Calculated properties

Q: What does rMS-RPBEl give for trigonal lithium lutetium scandium telluride Li₃LuSc₂Te₆ (P-31m, No. 162)?
A: The electron band mass is 0.56 m_e.